First-principles data

Compound & Case & Method & Remark & Transition-state O–H bond length for the bond being broken [Å] & Absolute value of the transition-state imaginary frequency, frozen slab [cm⁻¹] & net QTAIM charge on the adsorbate in the transition state [e] & Zero-point energy correction to the forward activation energy [eV] \\
\hline
the reaction CH3OH* → CH3O* + H* on Ru(10-15) precovered with 8.9 CO per nm² & 1.35 nm² cell & rev-vdW-DF2 & the layer rearranges into a higher form than its reference, and a lower one may exist; the search may have missed a lower arrangement of the layer & 1.36 & 1299 & -0.21 & -0.24 \\